DFT results

With optB88-vdW//rev-vdW-DF2, we obtain for the SiH3CH3* → CH3* + SiH3* step on Si-terminated tetragonal-phase MoSi2(112) at a pre-coverage of 16.9 Si nm⁻² (in-plane cell area 1.24 nm²) (remark: the same calculation in rev-vdW-DF2 missed its lab check on clean surfaces' barriers; the layer has a lower arrangement that the search missed; the surface itself rearranges; counts from the reactant's rearranged layer; the top may be too high, as its layer is in a higher form than the reactant's; the clean surface was searched harder than the layer) an energy of the transition state less that on the clean surface, both relative to the gas of 0.16 eV. With RPBE//rev-vdW-DF2, we obtain for the reaction Ir(CH2CHCH2)3* + O* → Ir(CH2CHCH2)2(CH2CHCH)* + OH* on Ir(111) precovered with 5.0 O per nm² (1.61 nm² cell) (remark: the barrier may be too high, as the path starts above the reactants' lowest state; the clean surface's cell may differ in width; it binds differently on the clean surface) an energy of the transition state less that on the clean surface, both relative to the gas of 0.79 eV. Calculations on the reaction Rh(acac)(CO)2* → Rh(acac)(CO)* + CO* on Rh(111) precovered with 11.4 Al per nm² (1.57 nm² cell, acac: acetylacetonate) with optB88-vdW//rev-vdW-DF2 (remark: the same calculation in rev-vdW-DF2 missed its lab check on clean surfaces' barriers; the layer has a lower arrangement that the search missed; the surface itself rearranges; the search may have missed a lower arrangement of the layer; it binds differently on the clean surface) yield an energy of the transition state less that on the clean surface, both relative to the gas of -0.60 eV. Calculations on the SiH2I2* → SiHI2* + H* elementary reaction on Si-terminated IrSi ((011) facet, axes b < a < c) with an F precoverage of 5.1 per nm² (in-plane cell area 1.57 nm²) with optB88-vdW//rev-vdW-DF2 (remark: the same calculation in rev-vdW-DF2 missed its lab check on clean surfaces' barriers; the saddle is mainly another motion than the bond's breaking; the clean surface's value is doubtful) yield an energy of the transition state less that on the clean surface, both relative to the gas of -0.15 eV. With optB88-vdW//rev-vdW-DF2, we obtain for the decomposition of surface-bound HCOOH to surface-bound CHOH and O on Mo(321) with 3.0 coadsorbed (CH3)3CN per nm² (in-plane cell area 1.67 nm²) (remark: the same calculation in rev-vdW-DF2 missed its lab check on clean surfaces' barriers; the layer has a lower arrangement that the search missed; counts from the reactant's rearranged layer; the search may have missed a lower arrangement of the layer; the clean surface's cell may differ in width) an energy of the transition state less that on the clean surface, both relative to the gas of 0.29 eV. With rev-vdW-DF2, we obtain for the reaction N(CH3)2* → CH3NCH2* + H* on Si-terminated Mo3Si(110) precovered with 14.8 N per nm² (1.35 nm² cell) (remark: this method missed its lab check on clean surfaces' barriers; the layer has a lower arrangement that the search missed; the surface itself rearranges; counts from the reactant's rearranged layer; may include a further rebuilding of the surface) an energy of the transition state less that on the clean surface, both relative to the gas of -0.97 eV. Calculations on the reaction Ti(CH3)Cl3* → Ti(CH2)Cl3* + H* on Al-terminated γ-TiAl(110) precovered with 8.8 Cl per nm² (1.37 nm² cell) with RPBE//rev-vdW-DF2 (remark: the layer has a lower arrangement that the search missed; the surface itself rearranges; counts from the reactant's rearranged layer; the search may have missed a lower arrangement of the layer; may include a further rebuilding of the surface; the layer is metastable; it binds differently on the clean surface) yield an energy of the transition state less that on the clean surface, both relative to the gas of 2.10 eV. Calculations on the Ru(acac)2(CO)2* → Ru(CH3C(O)CHC(CH2)O)(acac)(CO)2* + H* step on ruthenium (10-15) bearing 5.9 adsorbed Al atoms per nm² (1.69 nm² cell, acac: acetylacetonate) with optB88-vdW//rev-vdW-DF2 (remark: the same calculation in rev-vdW-DF2 missed its lab check on clean surfaces' barriers; the clean surface was searched harder than the layer; the clean surface's value is doubtful; it binds differently on the clean surface) yield an energy of the transition state less that on the clean surface, both relative to the gas of -1.00 eV. With optB88-vdW//rev-vdW-DF2, we obtain for the PtF4* → PtF3* + F* elementary reaction on Si-terminated PtSi ((011) facet, axes b < a < c) with an Pt precoverage of 12.7 per nm² (in-plane cell area 1.58 nm²) (remark: the same calculation in rev-vdW-DF2 missed its lab check on clean surfaces' barriers; the layer has a lower arrangement that the search missed; the surface itself rearranges; counts from the reactant's rearranged layer; the top may be too high, as its layer is in a higher form than the reactant's; the layer is metastable; the top lies below the separated reactants or products) an energy of the transition state less that on the clean surface, both relative to the gas of 1.56 eV. Calculations on the reaction Co(tmeda)Cl* → CoCl* + tmeda* on Co/Si-terminated CoSi(100) precovered with 15.4 Si per nm² (1.56 nm² cell, tmeda: tetramethylethylenediamine) with r2SCAN+rVV10//rev-vdW-DF2 (remark: the same calculation in rev-vdW-DF2 missed its lab check on clean surfaces' barriers; the saddle has no imaginary mode on a rigid slab; the surface itself rearranges; the layer is metastable; a lower path, on which other bonds change too, may exist; the clean surface was searched harder than the layer; DFT didn't follow the whole path; the saddle is mainly another motion than the bond's breaking; the slab's lower magnetic state isn't used; it binds differently on the clean surface; the clean surface's cell may differ in width) yield an energy of the transition state less that on the clean surface, both relative to the gas of 1.19 eV. Calculations on the reaction Ni(Me-amd)2* → Ni(Me-amd)* + Me-amd* on Al/Ni-terminated NiAl(110) precovered with 11.0 H per nm² (1.64 nm² cell, Me-amd: N,N'-dimethylacetamidinate) with r2SCAN+rVV10//rev-vdW-DF2 (remark: the same calculation in rev-vdW-DF2 missed its lab check on clean surfaces' barriers; the barrier may be far too high, as the path may not begin at the reactant's lowest pose; it binds differently on the clean surface) yield an energy of the transition state less that on the clean surface, both relative to the gas of 0.76 eV. With RPBE//rev-vdW-DF2, we obtain for hydrogen transfer to the surface (Ti(CH3)Cl3* → Ti(CH2)Cl3* + H*) on Al-terminated Al3Ti(110) with an initial Al adatom density of 17.1 nm⁻² (in-plane cell area 1.4 nm²) (remark: the clean surface was searched harder than the layer; DFT didn't follow the whole path) an energy of the transition state less that on the clean surface, both relative to the gas of 0.62 eV. With optB88-vdW//rev-vdW-DF2, we obtain for the reaction SiH2Cl2* → SiHCl2* + H* on Ni-terminated δ-Ni2Si(100) (axes b < a < c) precovered with 22.9 Ni per nm² (1.05 nm² cell) (remark: the same calculation in rev-vdW-DF2 missed its lab check on clean surfaces' barriers; the saddle is mainly another motion than the bond's breaking; it binds differently on the clean surface) an energy of the transition state less that on the clean surface, both relative to the gas of 0.69 eV.